Q: What does r2SCAN give for substitutional manganese on the nickel site in B2 NiAl (1 out of 16)?
A: The lattice parameter a is 2.865 Å, the average distance from the dopant site to its 8 nearest neighbors is 2.474 Å and the lattice volume change on a per-atom basis is 0.218 %.

Q: What does r2SCAN give for Sc2CoSiGe (space group C2/m)?
A: The ρ_calc is 5.073 g cm⁻³, the mean distance to the closest neighbouring atom is 2.481 Å, the lattice parameter a is 9.900 Å, the unit cell dimension b is 3.950 Å, the c-axis lattice parameter is 9.537 Å and the conventional unit-cell parameter β is 118.8 °.

Q: What does HSE06 give for a (10-11)-oriented surface of SrMg2As2 (space group P-3m1) (thickness t = 10.1 Å)?
A: The surface energy is 0.5 J m⁻².

Task: estimate the PET-OMat-S (machine-learned potential) result for Ta3NbPt5 (space group Imm2).
Answer: E_form -0.5 eV/atom